DFT results

Q: What does SCAN+rVV10 give for a neutral Ag-on-Co antisite (next to 5 Ag, 2 Co and 5 Cu) in Co$_{2}$Ag$_{3}$Cu$_{2}$ (Cm, #8) (35-atom simulation cell) (remark: doubtful: the cells may be in different spin or electronic states, so their differences needn't come from the stated change)?
A: The density of states within about 0.4 eV of the Fermi energy is 0.349 states/eV per atom, the spin polarisation near the Fermi level is -23.09 %, the total magnetization of the cell is 16.82 μ_B and the largest local spin magnetic moment μ$_{spin}$ is 1.955 μ_B.

Q: What does r²SCAN give for USbS (P4/nmm)?
A: The density of states within about 0.4 eV of the Fermi energy is 0.719 states/eV per atom, the spin polarisation near the Fermi level is 75.74 % and the largest local spin magnetic moment μ$_{spin}$ is 2.542 μ_B.

Q: What does GFN1-xTB (tight binding) give for Pt substituting for Nb in 2H-NbSe2 (P63/mmc) (1 in 8) (remark: doubtful: the average over energy may be far from the value at the Fermi level itself, and can even change the other way)?
A: The density of states within about 0.4 eV of the Fermi energy is 0.824 states/eV per atom.

Task: estimate the r²SCAN result for the neutral In self-interstitial in InBi (Cmce, #64) (32-atom simulation cell).
Answer: density of states within about 0.4 eV of the Fermi energy 0.481 states/eV per atom

Q: What does PBEsol give for a neutral C interstitial defect in Fe$_{3}$Co$_{2}$Ni$_{7}$ (Amm2, #38) (24-atom simulation cell)?
A: The density of states within about 0.4 eV of the Fermi energy is 0.808 states/eV per atom, the spin polarisation near the Fermi level is -47.85 %, the total magnetization of the cell is 29.48 μ_B and the largest local spin magnetic moment μ$_{spin}$ is 2.830 μ_B.

Task: estimate the HSEsol result for W$_{2}$B (I4/mcm, #140).
Answer: density of states within about 0.4 eV of the Fermi energy 0.411 states/eV per atom

Q: What does optB86b-vdW give for Ta$_{3}$V$_{8}$Au (P3m1, #156)?
A: The density of states within about 0.4 eV of the Fermi energy is 1.046 states/eV per atom.

Q: What does MS-B86bl give for TaNb$_{2}$WS$_{8}$ (Imm2, #44)?
A: The density of states within about 0.4 eV of the Fermi energy is 0.537 states/eV per atom.